When the neutral point defect V_Pt in a sheet of platinum diselenide (Pt-rich limit, 36-atom supercell) is calculated with DFT (r2SCAN) (remark: doubtful: it includes the strain energy of another functional's geometry), the ΔEf is 3.68 eV.
We ran DFT-PBE on the neutral point defect V_C (next to 2 C and 2 N) in BC2N in P222_1 (in-plane strain: -0.8% biaxial, plane: (010), cell size: 64 atoms, μi = μi(pure element)) (remark: doubtful: it includes the strain energy of another functional's geometry) and found that its ΔEf is 4.61 eV.
We ran rev-vdW-DF2 on the neutral point defect H_i in AgAl in P3m1 (Ag-rich limit, 32-atom supercell) (remark: doubtful: it includes the strain energy of another functional's geometry) and found that its ΔEf is 0.91 eV.
We ran DFT-PBEsol on a neutral Pb vacancy in A15 Nb3Pb in Pm-3n (32-atom cell, Pb-rich) and found that its ΔEf is 3.66 eV.
When a neutral Al-on-In antisite (site 3 of 3) in In5AlP6 in P-4m2 (24-atom cell, from the pure elements) is calculated with DFT (r2SCAN) (remark: doubtful: it includes the strain energy of another functional's geometry), the ΔEf is -0.55 eV.
We ran DFT-PBE on a neutral Mo vacancy in WMoN2 in Pmm2 (32-atom cell, from the pure elements) and found that its ΔEf is -1.49 eV.
We ran DFT-PBEsol on a neutral Te-on-Ni antisite in 1T-NiTe2 in P-3m1 (27-atom cell, Ni-rich) (remark: doubtful) and found that its ΔEf is 2.75 eV.
When the neutral point defect I_Br in ordered SnBr0.5I1.5 in P3m1 (24-atom supercell, referenced to the pure elements) is calculated with optB88-vdW (remark: doubtful: it includes the strain energy of another functional's geometry), the ΔEf is 0.35 eV.
When the neutral point defect V_Hf (site 2 of 2) in ordered Hf0.75Zr0.25O2 in P2/m (24-atom supercell, referenced to the pure elements) is calculated with TPSS (remark: doubtful: it includes the strain energy of another functional's geometry), the ΔEf is 17.35 eV.
We ran DFT (r2SCAN) on the neutral point defect V_Ge in ordered Ge0.25Si0.75 in Pmn2_1 (Si-rich limit, 32-atom supercell) (remark: doubtful: it includes the strain energy of another functional's geometry) and found that its ΔEf is 4.14 eV.
When a neutral Cl vacancy in matlockite-type BaFCl in P4/nmm (24-atom cell, from the pure elements) is calculated with SevenNet-l3i5 (machine-learned potential), the ΔEf is 3.26 eV.
When the neutral point defect V_Hf in ordered Hf0.5Zr0.5S0.5Se1.5 in P3m1 (24-atom supercell, referenced to the pure elements) is calculated with PET-OMat-S+D3(BJ) (machine-learned potential), the ΔEf is 7.09 eV.
When the neutral point defect V_Se (site 1 of 4) in MoSeTe in P3m1 (36-atom supercell, referenced to the pure elements) is calculated with rev-vdW-DF2, the ΔEf is 3.15 eV.
We ran PBE+D3 on the neutral point defect V_Se (site 1 of 4) in SnSSe in P3m1 (36-atom supercell, referenced to the pure elements) (remark: doubtful: it includes the strain energy of another functional's geometry) and found that its ΔEf is 1.19 eV.
When a neutral O interstitial in GeBi3SbTe7 in P3m1 (36-atom cell, from the pure elements) is calculated with SevenNet-l3i5 (machine-learned potential) (remark: doubtful: it includes the strain energy of another functional's geometry), the ΔEf is -0.64 eV.
When the neutral point defect V_Na in NaTiO2 in R3m (28-atom supercell, referenced to the pure elements) is calculated with MACE-MPA-0 (machine-learned potential), the ΔEf is -0.34 eV.
We ran PBE+D3 on the neutral point defect V_Si (site 1 of 2) in ordered Ge0.5Si2.5N4 in I-4 (28-atom supercell, referenced to the pure elements) (remark: doubtful: it includes the strain energy of another functional's geometry) and found that its ΔEf is 9.99 eV.
When the neutral point defect V_Te (site 1 of 2) in ordered CdS0.4Se0.2Te0.4 in Cm (30-atom supercell, referenced to the pure elements) is calculated with MACE-MPA-0+D3(BJ) (machine-learned potential), the ΔEf is 2.02 eV.
When the neutral point defect V_S (site 4 of 4) in Zn3S2Se in Cm (36-atom supercell, referenced to the pure elements) is calculated with DFT (LDA) (remark: doubtful: it includes the strain energy of another functional's geometry), the ΔEf is 4.93 eV.
We ran PET-OMat-S (machine-learned potential) on the neutral point defect Ge_C (site 2 of 3) in SnSi4C3Ge2 in P3m1 (30-atom supercell, referenced to the pure elements) and found that its ΔEf is -0.37 eV.
We ran DFT-PBE on the neutral point defect Mg_Sb in Mg6GaSb in Pmm2 (32-atom supercell, referenced to the pure elements) (remark: doubtful: it includes the strain energy of another functional's geometry) and found that its ΔEf is 0.48 eV.
When a neutral W vacancy in WN in P3m1 (36-atom cell, N-rich) is calculated with r2SCAN+D3(BJ), the ΔEf is 1.72 eV.
We ran DFT (r2SCAN) on the neutral point defect V_N in Mn2NH in R-3m (28-atom supercell, referenced to the pure elements) (remark: doubtful) and found that its ΔEf is 0.83 eV.
When a neutral Al-on-Ni antisite in NiCuAl in P3m1 (27-atom cell, from the pure elements) is calculated with DFT-PBE, the ΔEf is -0.46 eV.
We ran PBE+rVV10L on a neutral Cu vacancy in AgCuAl in P3m1 (27-atom cell, from the pure elements) (remark: doubtful: it includes the strain energy of another functional's geometry) and found that its ΔEf is 0.82 eV.
We ran DFT-PBE on the neutral point defect Ti_i in Ti2BSn in P6_3/mmc (32-atom supercell, referenced to the pure elements) (remark: doubtful: it includes the strain energy of another functional's geometry) and found that its ΔEf is 4.99 eV.
We ran r2SCAN+SOC on the neutral point defect V_Ti (site 1 of 7) in ordered Hf0.125Ti0.875Si in Pm (32-atom supercell, referenced to the pure elements) (remark: doubtful: it includes the strain energy of another functional's geometry) and found that its ΔEf is 3.52 eV.
When the neutral point defect V_Pa in protactinium tetrabromide in I4_1/amd (Br-rich limit, 30-atom supercell) is calculated with MACE-MPA-0 (machine-learned potential), the ΔEf is -4.94 eV.
We ran MACE-MPA-0+D3(BJ) (machine-learned potential) on the neutral point defect I_Br in ordered CsI0.75Br0.25 in Im-3m (32-atom supercell, referenced to the pure elements) and found that its ΔEf is 0.31 eV.
We ran PBE+D3(BJ) on the neutral point defect H_i in ordered MoS1.25Se0.75 in Pm (24-atom supercell, referenced to the pure elements) and found that its ΔEf is 1.23 eV.
When a neutral Ge vacancy in Si4C3Ge in P-43m (64-atom cell, from the pure elements) is calculated with PBE+D3 (remark: doubtful: it includes the strain energy of another functional's geometry), the ΔEf is 0.76 eV.
We ran optB88-vdW on the neutral point defect Cu_i in GeBi2Te4 in R-3m (28-atom supercell, referenced to the pure elements) (remark: doubtful: it includes the strain energy of another functional's geometry) and found that its ΔEf is 1.10 eV.